First-principles data

r2SCAN gives Ga₂InCdSr (space group No. 119) an electronic density of states at the Fermi level N(E_F) of 0.23 per eV per atom.